{"compound": "the aqueous cleavage of the Ge-O bond of Ge(OH)2F-OGe(OH)3 (a cluster model of GeO2) by HF with H3O⁺", "system": "3 further explicit waters, etchant at 1 mol/L, its parts already together, associative path", "method": "ωB97M-V/SMD//B3LYP-D4", "remark": "this method missed its lab check; the change with temperature is unreliable", "activation free energy at 80 °C (largest rise from the reactants or any earlier minimum) [kJ mol⁻¹]": 38.1, "base-10 logarithm of the per-bond Eyring rate in s⁻¹ at 80 °C and a pre-associated etchant concentration of 1 mol L⁻¹": 7.2}
{"compound": "nucleophilic cleavage of the Si–Cl bond in SiH(SiH3)2–Cl (a cluster model for Si following a halogen etch) by the F⁻ anion in aqueous media", "system": "associative pathway, 3 additional explicit waters, etchant concentration 1 mol/L", "method": "ωB97M-V/SMD//B3LYP-D4", "remark": "this method missed its lab check; the change with temperature is unreliable; rough, as its top isn't a saddle", "activation free energy at 80 °C (largest rise from the reactants or any earlier minimum) [kJ mol⁻¹]": 40.8, "per-bond log10 TST rate (rate in s⁻¹) for 1 M etchant at T = 80 °C": 6.8}
{"compound": "the aqueous cleavage of the Si-N bond of SiH(NH2)2-NHSiH3 (a cluster model of hydrogen-rich nitride or polysilazane) by HF with H3O⁺", "system": "3 further explicit waters, etchant at 1 mol/L, its parts already together, associative path", "method": "ωB97M-V/SMD//B3LYP-D4", "remark": "this method missed its lab check; the change with temperature is unreliable; probably overstates the barrier, as another protonated group would leave first; ωB97M-V's Si-N barriers are far below those from measured etch rates", "activation free energy at 80 °C (largest rise from the reactants or any earlier minimum) [kJ mol⁻¹]": 28.3, "base-10 logarithm of the per-bond Eyring rate in s⁻¹ at 80 °C and a pre-associated etchant concentration of 1 mol L⁻¹": 8.7}
{"compound": "OH⁻-mediated Si–N bond breaking in the SiF3-NH2 cluster model of silicon nitride in water", "system": "associative pathway, 3 additional explicit waters, etchant concentration 1 mol/L", "method": "ωB97M-V/SMD//B3LYP-D4", "remark": "this method missed its lab check; the change with temperature is unreliable; ωB97M-V's Si-N barriers are far below those from measured etch rates", "activation free energy at 80 °C (largest rise from the reactants or any earlier minimum) [kJ mol⁻¹]": 49.8, "per-bond log10 TST rate (rate in s⁻¹) for 1 M etchant at T = 80 °C": 5.5}
{"compound": "the aqueous cleavage of the Si-O bond of Si(OSiH3)2(CH3)-OSiH3 (a cluster model of a low-k organosilicate) by F⁻", "system": "3 further explicit waters, etchant at 1 mol/L, associative path", "method": "ωB97M-V/SMD//B3LYP-D4", "remark": "this method missed its lab check; the change with temperature is unreliable", "activation free energy at 80 °C (largest rise from the reactants or any earlier minimum) [kJ mol⁻¹]": 91.5, "per-bond log10 TST rate (rate in s⁻¹) for 1 M etchant at T = 80 °C": -0.7}
{"compound": "the aqueous cleavage of the In-O bond of In(OH)F(H2O)-OIn(OH)2(H2O) (a cluster model of In2O3) by HF2⁻", "system": "3 further explicit waters, etchant at 1 mol/L, a path on which the metal first binds the new group", "method": "ωB97M-V/SMD//B3LYP-D4", "remark": "this method missed its lab check; the change with temperature is unreliable; rough, as its top isn't a saddle; the metal has fewer neighbors than in many solids, so may react far more easily than its film; the metal may hold too few waters; ωB97M-V's barriers on metals are below measured ones; forms with a further bridge, which can be much lower, were left out", "activation free energy at 80 °C (largest rise from the reactants or any earlier minimum) [kJ mol⁻¹]": 44.5, "per-bond log10 TST rate (rate in s⁻¹) for 1 M etchant at T = 80 °C": 6.3}
{"compound": "Si–Ge bond oxidation by peracetic acid (PAA) in water for the Si(OSiH3)2(GeH3)-GeH3 cluster model of SiGe beneath its native oxide", "system": "microsolvated by 3 additional H2O, c(etchant) = 1 mol/L, oxidation in multiple steps", "method": "ωB97M-V/SMD//B3LYP-D4", "remark": "this method missed its lab check; the change with temperature is unreliable; ωB97M-V's barriers for Ge and SiGe are far above those from measured etch rates", "activation free energy at 80 °C (largest rise from the reactants or any earlier minimum) [kJ mol⁻¹]": 91.4, "per-bond log10 TST rate (rate in s⁻¹) for 1 M etchant at T = 80 °C": -0.7}
{"compound": "the aqueous cleavage of the Si-N bond of Si(OH)3-NHSi(CH3)3 (a cluster model of SiCN) by HF2⁻", "system": "3 further explicit waters, etchant at 1 mol/L, associative path", "method": "ωB97M-V/SMD//B3LYP-D4", "remark": "this method missed its lab check; the change with temperature is unreliable; ωB97M-V's Si-N barriers are far below those from measured etch rates", "activation free energy at 80 °C (largest rise from the reactants or any earlier minimum) [kJ mol⁻¹]": 56.4, "per-bond log10 TST rate (rate in s⁻¹) for 1 M etchant at T = 80 °C": 4.5}
{"compound": "WO2(OH)–OWO2OH + H2O (aqueous W–O cleavage, WO3 cluster model)", "system": "hydrolysis in pure water, 3 additional explicit water molecules", "method": "ωB97M-V/SMD//B3LYP-D4", "remark": "this method missed its lab check; the change with temperature is unreliable; the metal has fewer neighbors than in many solids, so may react far more easily than its film; the metal may hold too few waters; ωB97M-V's barriers on metals are below measured ones; forms with a further bridge, which can be much lower, were left out", "activation free energy at 80 °C (largest rise from the reactants or any earlier minimum) [kJ mol⁻¹]": 53.4, "base-10 logarithm of the per-bond Eyring rate (s⁻¹) in neat water at 80 °C": 5.0, "activation free energy at 160 °C (largest rise from the reactants or any earlier minimum) [kJ mol⁻¹]": 55.7, "base-10 logarithm of the per-bond Eyring rate (s⁻¹) in neat water at 160 °C": 6.2}
{"compound": "aqueous cleavage of the Si-O bond of Si(OH)-O at a corner of the prism Si6O9, on the edge between its two triangles, whose other corners bear H (a cluster model of SiO2) by acid hydrolysis with H3O⁺", "system": "associative pathway, 3 additional explicit waters, etchant concentration 1 mol/L", "method": "ωB97M-V/SMD//B3LYP-D4", "remark": "this method missed its lab check; the change with temperature is unreliable; probably too high, as the hydronium must stay beside the bond", "activation free energy at 80 °C (largest rise from the reactants or any earlier minimum) [kJ mol⁻¹]": 109.4, "per-bond log10 TST rate (rate in s⁻¹) for 1 M etchant at T = 80 °C": -3.3, "activation free energy at 160 °C (largest rise from the reactants or any earlier minimum) [kJ mol⁻¹]": 124.5, "per-bond log10 TST rate (rate in s⁻¹) for 1 M etchant at T = 160 °C": -2.1}
{"compound": "aqueous cleavage of the Si-H bond of Si(OSiH3)(SiH3)(OH)-H (a cluster model of silicon with oxygen) by water", "system": "in neat water with 3 additional explicit waters, associative route", "method": "ωB97M-V/SMD//B3LYP-D4", "remark": "this method missed its lab check; the change with temperature is unreliable", "activation free energy at 80 °C (largest rise from the reactants or any earlier minimum) [kJ mol⁻¹]": 103.4, "base-10 logarithm of the per-bond Eyring rate (s⁻¹) in neat water at 80 °C": -2.4, "activation free energy at 160 °C (largest rise from the reactants or any earlier minimum) [kJ mol⁻¹]": 117.7, "base-10 logarithm of the per-bond Eyring rate (s⁻¹) in neat water at 160 °C": -1.2}
{"compound": "reaction of H2O2 with Si(OH)3–OSi(OH)3 (model compound for SiO2) in water that cleaves the Si–O linkage but not the reagent's O–O bond", "system": "associative pathway, 3 additional explicit waters, etchant concentration 1 mol/L", "method": "ωB97M-V/SMD//B3LYP-D4", "remark": "this method missed its lab check; the change with temperature is unreliable", "activation free energy at 80 °C (largest rise from the reactants or any earlier minimum) [kJ mol⁻¹]": 87.8, "per-bond log10 TST rate (rate in s⁻¹) for 1 M etchant at T = 80 °C": -0.1}